{"compound": "Mo(110) (bare) versus the hydroxylated monoclinic ZrO2(-111) surface (4.5 bridging OH groups per nm²)", "system": "initial uptake of MoCl5 after the inhibitor pyridine (100 Pa; a full layer wherever it stays), precursor pressure of 10 Pa", "method": "transition-state theory on rev-vdW-DF2//r2SCAN+rVV10 (no better than guessing on published processes)", "remark": "this method missed its lab check on sticking probabilities; first steps on ideal surfaces, not a film's selectivity; this approach missed its lab check on selectivity; uptake on Mo(110) may be too high; uptake on ZrO2 may be too high", "base-10 logarithm of the uptake rate on Mo(110) relative to ZrO2 at 250 °C": 0.0}